{"compound": "Si(001)-(2×1):H with one C atom immediately below the reaction site, which is itself not part of the H coverage", "system": "reaction Si2H6(g) → SiH3* + SiH3* (dissociative adsorption) at the two atoms of one dimer (bare Si and bare Si), periodic surface cell, 2.36 nm²", "method": "transition-state theory on HSE06-D3(BJ)//r²SCAN+rVV10 with a ωB97M-V cluster correction", "remark": "r2SCAN+rVV10 missed its lab check on barriers; a lower path may exist", "log10 r (r in s⁻¹ per free site), from the gas phase at 1 Torr and 400 °C": 0.9, "log10 r (r in s⁻¹ per free site), from the gas phase at 1 Torr and 600 °C": 1.2, "log10 r (r in s⁻¹ per free site), from the gas phase at 1 Torr and 800 °C": 1.5, "log10 r (r in s⁻¹ per free site), from the gas phase at 1 Torr and 1000 °C": 1.7, "log10 of the rate coefficient in s⁻¹ for crossing the barrier out of the adsorbed state at 400 °C": 7.5, "log10 of the rate coefficient in s⁻¹ for crossing the barrier out of the adsorbed state at 600 °C": 8.6}
{"compound": "α-cristobalite SiO2(101) surface with a single-silanol density of 4.9 nm⁻²", "system": "reaction O-H* + Si(nPr)Cl3 → O-SiCl3* + C3H8 (first ligand exchange), periodic surface cell, 1.63 nm²", "method": "transition-state theory on HSE06-D3(BJ)//r²SCAN+rVV10", "remark": "r2SCAN+rVV10 missed its lab check on barriers", "log10 r (r in s⁻¹ per free site), from the gas phase at 1 Torr and 100 °C": -18.2, "log10 r (r in s⁻¹ per free site), from the gas phase at 1 Torr and 200 °C": -14.6, "log10 r (r in s⁻¹ per free site), from the gas phase at 1 Torr and 300 °C": -12.2, "log10 r (r in s⁻¹ per free site), from the gas phase at 1 Torr and 400 °C": -10.5, "log10 of the rate coefficient in s⁻¹ for crossing the barrier out of the adsorbed state at 100 °C": -13.7, "log10 of the rate coefficient in s⁻¹ for crossing the barrier out of the adsorbed state at 200 °C": -8.4}